Computed values

Within r2SCAN+rVV10, KSn3SbTe5 in #160 (remark: without LO-TO splitting) is found to have a top zone-centre optical mode of 156 cm⁻¹.
scheelite-type SrMoO4 in I41/a was studied in r²SCAN, where its electron density-of-states effective mass equals 2.97 m0, its smallest principal value of the conduction-band effective mass tensor equals 2.21 m0, its m*e along the heaviest axis equals 6.41 m0, its splitting between the lowest and next conduction bands at the conduction band minimum equals 0.31 eV, its hole density-of-states effective mass equals 6.56 m0 and its minimum eigenvalue of the hole effective-mass tensor equals 2.62 m0.
As measured, NaNbO3 (Pbcm) has a band gap of 3.4 eV (approximate typical value). Within GW (G0W0 from r2SCAN), rhombohedral NaNbO3 in #161 is found to have a calculated energy gap of 4.60 eV.
Within PBE0, MgGa2N2 in #166 is found to have a formation energy of -0.56 eV per atom.